Task: estimate the HSE06 result for the sodium silver indium sulfide NaAgIn2S4 in I-4 (remark: doubtful: two programs disagree under PBEsol).
Answer: density 3.930 g/cm³

Q: What does r2SCAN give for the copper mercury aluminum selenide CuHg2AlSe4 in I-42m?
A: The density is 6.623 g/cm³, the mean distance to the nearest neighbour is 2.483 Å, the lattice constant a is 5.828 Å, the lattice constant c is 11.92 Å and the mean distance from the Al site to its 4 nearest neighbours is 2.418 Å.

Q: What does r2SCAN+rVV10 give for SnO in P63mc?
A: The density is 6.750 g/cm³, the mean distance to the nearest neighbour is 2.208 Å, the lattice constant a is 3.628 Å, the lattice constant c is 11.63 Å and the mean distance from the O site to its 3 nearest neighbours is 2.212 Å.
In experiments on SnO (tetragonal, PbO (red) type, P4/nmm), the density is 6.25 g/cm³.

Q: What does r2SCAN give for MgCu3B in P63/mmc?
A: The density is 6.324 g/cm³, the mean distance to the nearest neighbour is 2.179 Å, the lattice constant a is 5.604 Å, the lattice constant c is 4.358 Å and the mean distance from the Cu site to its 2 nearest neighbours is 2.066 Å.

Task: estimate the r2SCAN result for Cs5HBr2F2 in C2/m.
Answer: density 3.990 g/cm³, mean distance to the nearest neighbour 3.157 Å, lattice constant a 15.45 Å, lattice constant b 4.607 Å, lattice constant c 11.54 Å and β of the conventional cell 118.9 °

Task: estimate the r2SCAN result for Ca2Zn intermetallic in I4/mcm.
Answer: density 2.598 g/cm³, mean distance to the nearest neighbour 3.219 Å and mean distance from Zn to its 10 nearest neighbours 3.242 Å

Q: What does r2SCAN give for the sodium cadmium lead oxide Na2CdPbO4 in I-42m?
A: The density is 5.399 g/cm³, the mean distance to the nearest neighbour is 2.145 Å, the lattice constant a is 4.984 Å, the lattice constant c is 10.64 Å and the mean distance from the Na site to its 4 nearest neighbours is 2.280 Å.

Task: estimate the r2SCAN result for the titanium nickel silicide TiNiSi in P-62m.
Answer: density 5.757 g/cm³, mean distance to the nearest neighbour 2.412 Å, lattice constant a 6.057 Å, lattice constant c 3.667 Å and mean distance from the Ni site to its 12 nearest neighbours 2.629 Å

Task: estimate the r2SCAN result for Cs6AgAu3I2 in I4mm.
Answer: density 5.597 g/cm³, mean distance to the nearest neighbour 3.795 Å, lattice constant a 6.271 Å, lattice constant c 26.41 Å, mean distance from Au to its 14 nearest neighbours 4.047 Å and mean distance from Ag to its 14 nearest neighbours 4.066 Å

Task: estimate the rVV10 result for the tin cadmium telluride SnCdTe2 in P3m1.
Answer: density 5.798 g/cm³, mean distance to the nearest neighbour 2.962 Å, lattice constant a 4.460 Å, lattice constant c 16.17 Å and mean distance from the Sn site to its 3 nearest neighbours 3.087 Å

Q: What does HSE06 give for RbCs2AsF6 in Fm-3m (-0.8% uniaxial deformation along [110])?
A: The density is 4.180 g/cm³, the mean distance to the nearest neighbour is 2.378 Å, the shortest distance from Cs to its first shell of neighbours is 3.350 Å, the longest distance from Cs to its first shell of neighbours is 3.399 Å and the mean transverse strain is 0.308 %.

Q: What does HSE06 give for the gallium indium aluminum oxide GaInAl2O6 in P-3m1?
A: The density is 5.474 g/cm³, the mean distance to the nearest neighbour is 1.910 Å, the lattice constant a is 3.152 Å, the lattice constant c is 11.79 Å and the mean distance from the Ga site to its 6 nearest neighbours is 2.055 Å.

Task: estimate the r2SCAN result for Lu2MgSiO6 in I4/m.
Answer: density 8.346 g/cm³, mean distance to the nearest neighbour 1.889 Å, lattice constant a 5.184 Å, lattice constant c 7.379 Å and mean distance from the Lu site to its 12 nearest neighbours 2.616 Å

Q: What does r2SCAN give for Al3P2As in P-4m2?
A: The density is 2.830 g/cm³, the mean distance to the nearest neighbour is 2.392 Å, the lattice constant a is 3.921 Å, the lattice constant c is 16.63 Å and the mean distance from the Al site to its 4 nearest neighbours is 2.401 Å.

Task: estimate the r2SCAN result for BaMgCu2Al2 intermetallic in P-3m1.
Answer: density 4.388 g/cm³, mean distance to the nearest neighbour 2.752 Å, lattice constant a 4.371 Å, lattice constant c 7.838 Å and mean distance from the Cu site to its 7 nearest neighbours 2.655 Å

Task: estimate the r2SCAN result for the tantalum tungsten nitride TaW3N4 in Cmm2.
Answer: density 15.85 g/cm³, mean distance to the nearest neighbour 2.192 Å, lattice constant a 5.752 Å, lattice constant b 5.766 Å, lattice constant c 4.981 Å and mean distance from the W site to its 6 nearest neighbours 2.200 Å

Task: estimate the r2SCAN result for the cadmium magnesium zinc selenide Cd2MgZn3Se6 in P1.
Answer: density 5.045 g/cm³, mean distance to the nearest neighbour 2.495 Å, lattice constant a 7.182 Å, lattice constant b 7.183 Å, lattice constant c 7.187 Å and mean distance from the Se site to its 4 nearest neighbours 2.542 Å

Task: estimate the r2SCAN result for TaPt5 in Cmmm.
Answer: density 20.59 g/cm³, mean distance to the nearest neighbour 2.738 Å, lattice constant a 3.931 Å, lattice constant b 11.84 Å, lattice constant c 4.009 Å and mean distance from the Pt site to its 12 nearest neighbours 2.808 Å

Q: What does HSE06 give for the silver rhodium sulfide AgRhS2 in R-3m?
A: The density is 5.900 g/cm³, the mean distance to the nearest neighbour is 2.365 Å, the lattice constant a is 3.545 Å, the lattice constant c is 21.33 Å and the mean distance from the Ag site to its 2 nearest neighbours is 2.378 Å.

Q: What does HSE06 give for Li2ZnSiSe4 in I-4?
A: The density is 3.846 g/cm³, the mean distance to the nearest neighbour is 2.373 Å, the lattice constant a is 5.858 Å, the lattice constant c is 10.65 Å and the mean distance from the Zn site to its 4 nearest neighbours is 2.468 Å.

Task: estimate the r2SCAN result for CoTe in P63/mmc.
Answer: density 8.984 g/cm³, mean distance to the nearest neighbour 2.599 Å, lattice constant a 3.867 Å, lattice constant c 5.326 Å and mean distance from the Co site to its 8 nearest neighbours 2.615 Å
In experiments on CoTe (P63/mmc), the density is 8.77 g/cm³ (B8) and a = 3.89, c = 5.373 Å (B8_1).

Task: estimate the r2SCAN result for GaBa2SbO6 in Fm-3m.
Answer: density 7.123 g/cm³, mean distance to the nearest neighbour 2.176 Å, lattice constant a 8.063 Å and mean distance from the Ga site to its 6 nearest neighbours 2.027 Å

Task: estimate the r2SCAN result for ZrSrSeO6 in P312.
Answer: density 4.673 g/cm³, mean distance to the nearest neighbour 1.923 Å, lattice constant a 5.253 Å, lattice constant c 5.261 Å and mean distance from the Se site to its 6 nearest neighbours 1.809 Å

Task: estimate the r2SCAN result for SbGa3N3As in Cm.
Answer: density 6.142 g/cm³, mean distance to the nearest neighbour 2.047 Å, lattice constant a 12.94 Å, lattice constant b 3.465 Å, lattice constant c 5.794 Å and β of the conventional cell 111.2 °

Q: What does HSE06 give for BaPbLu4O8 in Amm2?
A: The density is 9.365 g/cm³, the mean distance to the nearest neighbour is 2.256 Å, the lattice constant a is 11.23 Å, the lattice constant b is 3.354 Å, the lattice constant c is 11.04 Å and the mean distance from Ba to its 6 nearest neighbours is 2.700 Å.

Q: What does r2SCAN give for Hf2RuCu in Fm-3m (+1.6% uniaxial strain along [110])?
A: The density is 12.77 g/cm³, the mean distance to the nearest neighbour is 2.788 Å, the shortest distance from Hf to its first shell of neighbours is 2.787 Å, the longest distance from Hf to its first shell of neighbours is 2.821 Å and the mean transverse strain is -0.573 %.

Q: What does r2SCAN give for Sn3Si2C3 in Fmm2?
A: The density is 5.273 g/cm³, the mean distance to the nearest neighbour is 2.037 Å, the lattice constant a is 6.312 Å, the lattice constant b is 7.370 Å and the mean distance from the Sn site to its 4 nearest neighbours is 2.594 Å.

Task: estimate the r2SCAN result for Mg2STe in R3m.
Answer: density 3.102 g/cm³, mean distance to the nearest neighbour 2.562 Å, lattice constant a 4.275 Å, lattice constant c 42.27 Å and mean distance from the Mg site to its 4 nearest neighbours 2.633 Å

Task: estimate the r2SCAN result for Ag3BiS4 in I-42m.
Answer: density 5.500 g/cm³, mean distance to the nearest neighbour 2.524 Å, lattice constant a 5.842 Å, lattice constant c 11.69 Å and mean distance from the S site to its 4 nearest neighbours 2.530 Å

Q: What does r2SCAN give for SrCaAuCu intermetallic in Amm2?
A: The density is 6.045 g/cm³, the mean distance to the nearest neighbour is 2.884 Å, the lattice constant a is 4.488 Å, the lattice constant b is 4.283 Å, the lattice constant c is 11.10 Å and the mean distance from the Cu site to its 2 nearest neighbours is 2.646 Å.

Task: estimate the r2SCAN result for the copper indium germanide Cu5InGe in P4/mmm.
Answer: density 8.412 g/cm³, mean distance to the nearest neighbour 2.487 Å, lattice constant a 3.971 Å, lattice constant c 6.324 Å and mean distance from the Cu site to its first shell of neighbours 2.706 Å

Q: What does r2SCAN give for Hf4ZrCu intermetallic in P4/mmm?
A: The density is 11.65 g/cm³, the mean distance to the nearest neighbour is 2.969 Å, the lattice constant a is 3.156 Å, the lattice constant c is 12.44 Å and the mean distance from the Hf site to its first shell of neighbours is 3.077 Å.